Within r²SCAN, Al₅Co₂Ir₂Ni [P1̄] is found to have an average volume per atom of 12.3 Å3/atom.
Within GGA-PBEsol, Ag₂MgSe₄Zr [I4̄] (+1.2% (001) biaxial strain) is found to have a hole eff. mass (directional harmonic avg.) of 0.985 m_e, a strain energy of 0.719 meV atom⁻¹ and a half-trace of the in-plane stress tensor (compression negative) of 0.361 GPa.